With optPBE-vdW, we obtain for HfZrTiTe$_3$Se$_3$ (space group Cm) (remark: doubtful: it includes the strain energy of another functional's geometry) an energy of mixing from HfZrTiTe6 and HfZrTiSe6 in the Cm structure of -0.668 meV/atom.